We ran scalar-relativistic PBE0 on an isolated pair of neutral S and I atoms (lowest electronic state found, relative to the separate atoms) (remark: not checked against measurements) and found that its V(r = 0.6 Å) is 916.6 eV, its V(r = 0.7 Å) is 552.0 eV, its V(r = 0.8 Å) is 345.3 eV, its V(r = 0.9 Å) is 226.9 eV, its V(r = 1 Å) is 153.4 eV and its V(r = 1.1 Å) is 104.8 eV.
We ran scalar-relativistic Hartree-Fock on an isolated Fe⁰–Cu⁰ atom pair (state: lowest found, energy reference: free atoms) (remark: not checked against measurements) and found that its V(r = 0.6 Å) is 614.9 eV, its V(r = 0.7 Å) is 347.3 eV, its V(r = 0.8 Å) is 209.2 eV, its V(r = 0.9 Å) is 131.3 eV, its V(r = 1 Å) is 83.51 eV and its V(r = 1.1 Å) is 53.58 eV.
We ran scalar-relativistic MP2 on an isolated pair of neutral Sn and Re atoms (lowest electronic state found, relative to the separate atoms) (remark: not checked against measurements; lacks spin-orbit coupling, which matters here) and found that its V(r = 1.8 Å) is 8.846 eV, its V(r = 2 Å) is 2.375 eV, its V(r = 2.2 Å) is -0.301 eV and its V(r = 2.4 Å) is -1.237 eV.
When an isolated pair of neutral Rb and Pb atoms (lowest electronic state found, relative to the separate atoms) is calculated with scalar-relativistic LDA (remark: not checked against measurements; lacks spin-orbit coupling, which matters here), the V(r = 1.1 Å) is 180.0 eV, the V(r = 1.2 Å) is 120.7 eV, the V(r = 1.3 Å) is 82.29 eV, the V(r = 1.4 Å) is 56.73 eV, the V(r = 1.5 Å) is 39.36 eV and the V(r = 1.6 Å) is 27.40 eV.